a-InGaZnO₄ obtained at a quenching rate of 270 K ps⁻¹, O atom (of a hydroxyl; neighbours Zn at 2.08 Å (which has 4 O), In at 2.22 Å (6 O), In at 2.25 Å (6 O); H at 0.971 Å; 0.97 Å from the defect) at interstitial H (charge +1; as a hydroxyl; nearest metals In at 2.7 Å, Zn at 2.8 Å, In at 2.8 Å, In at 3.1 Å and In at 3.1 Å), spectrum broadened by 1 eV, photon energies calibrated using the experimental ZnO peak; r²SCAN with a full core hole (remark: not checked against measurements; a learned potential made the glass; includes a lasting rearrangement of the glass); O K-edge absorption intensity at the top of peak 1 of 3 (as a cross section): 1.23 Mb; maximum cross-section σ_max of O K-edge absorption peak 2 of 3: 1.16 Mb; σ_abs at the 3rd of 3 O K-edge peaks: 0.38 Mb
amorphous In-Ga-Zn-O (In:Ga:Zn = 5:1:6), O atom (neighbours Zn at 2.02 Å (which has 4 O), In at 2.14 Å (5 O), Zn at 2.24 Å (5 O), In at 2.36 Å (6 O)), defect-free quenched configuration #4, spectral broadening 1 eV, measured ZnO peak used as the energy calibration standard; r²SCAN with half a core hole (remark: not checked against measurements; a learned potential made the glass); O K-edge absorption intensity at the top of peak 1 of 2 (as a cross section): 1.13 Mb; maximum cross-section σ_max of O K-edge absorption peak 2 of 2: 0.91 Mb
amorphous In-Ga-Zn-O (In:Ga:Zn = 1:2:1), O atom (neighbours Ga at 1.79 Å (which has 4 O), In at 2.10 Å (5 O), In at 2.20 Å (6 O)), defect-free quenched configuration #1, spectral broadening 1 eV, measured ZnO peak used as the energy calibration standard; r²SCAN with a full core hole (remark: not checked against measurements; a learned potential made the glass); O K-edge absorption intensity at the top of peak 1 of 2 (as a cross section): 0.78 Mb; maximum cross-section σ_max of O K-edge absorption peak 2 of 2: 0.74 Mb
amorphous In-Ga-Zn-O (In:Ga:Zn = 10:1:1), O atom (neighbours Ga at 2.05 Å (which has 6 O), In at 2.13 Å (6 O), In at 2.15 Å (5 O), In at 2.19 Å (6 O)), defect-free quenched configuration #3, spectral broadening 1 eV, measured ZnO peak used as the energy calibration standard; r²SCAN with half a core hole (remark: not checked against measurements; a learned potential made the glass); O K-edge absorption intensity at the top of peak 1 of 3 (as a cross section): 1.10 Mb; maximum cross-section σ_max of O K-edge absorption peak 2 of 3: 0.87 Mb; σ_abs at the 3rd of 3 O K-edge peaks: 1.01 Mb
amorphous indium zinc oxide with an atomic In:Zn ratio of 1:3, O atom (neighbours Zn at 1.95 Å (which has 4 O), Zn at 2.00 Å (4 O), Zn at 2.02 Å (4 O), Zn at 2.12 Å (3 O); 3.7 Å from the defect) at an O vacancy (charge 0; the missing O was bonded to 2 In and 2 Zn; nearest metals In at 1.4 Å, Zn at 2.1 Å, In at 2.7 Å, Zn at 3.2 Å and Zn at 3.3 Å), spectrum broadened by 1 eV, photon energies calibrated using the experimental ZnO peak; r²SCAN with a full core hole (remark: not checked against measurements; a learned potential made the glass; includes a lasting rearrangement of the glass); O K-edge absorption intensity at the top of peak 1 of 2 (as a cross section): 1.02 Mb; maximum cross-section σ_max of O K-edge absorption peak 2 of 2: 0.36 Mb
amorphous In-Ga-Zn-O (In:Ga:Zn = 2:1:1), O atom (neighbours In at 2.08 Å (which has 6 O), In at 2.16 Å (5 O), In at 2.26 Å (5 O), In at 2.26 Å (6 O)), defect-free quenched configuration #3, spectral broadening 1 eV, measured ZnO peak used as the energy calibration standard; r²SCAN with half a core hole (remark: not checked against measurements; a learned potential made the glass); O K-edge absorption intensity at the top of peak 1 of 3 (as a cross section): 1.01 Mb; maximum cross-section σ_max of O K-edge absorption peak 2 of 3: 1.02 Mb; σ_abs at the 3rd of 3 O K-edge peaks: 0.70 Mb
In₂O₃ (amorphous), O atom (neighbours In at 2.12 Å (which has 5 O), In at 2.15 Å (6 O), In at 2.19 Å (5 O), In at 2.20 Å (5 O)), defect-free quenched configuration #4, spectral broadening 1 eV, measured ZnO peak used as the energy calibration standard; r²SCAN with half a core hole (remark: not checked against measurements; a learned potential made the glass); O K-edge absorption intensity at the top of peak 1 of 3 (as a cross section): 1.33 Mb; maximum cross-section σ_max of O K-edge absorption peak 2 of 3: 0.78 Mb; σ_abs at the 3rd of 3 O K-edge peaks: 0.84 Mb
amorphous In-Ga-Zn oxide (In:Ga:Zn = 3:1:2), O atom (of a hydroxyl; neighbours Zn at 2.01 Å (which has 5 O), Zn at 2.04 Å (4 O), Zn at 2.08 Å (5 O); H at 1.007 Å; 1.01 Å from the defect) at interstitial H (charge +1; as a hydroxyl; nearest metals Zn at 2.3 Å, Zn at 2.3 Å, Zn at 2.5 Å, In at 2.6 Å and In at 2.7 Å), 1 eV broadening, energy scale calibrated to ZnO's measured peak; LAK with a full core hole on r²SCAN geometries (remark: not checked against measurements; a learned potential made the glass); cross-section at the top of the only O K-edge NEXAFS peak: 1.45 Mb